MgZn5Te6 (space group P3m1), Au substituting for Zn (site 2 of 5), 1 in 15 by TASK => calculated highest occupied to lowest unoccupied eigenvalue gap 0.000 eV
InGaZnO4 (space group R3m), point defect Hf_Zn, 1 in every 4 substituted by r2SCAN+SOC => substitution energy E_sub -1.9 eV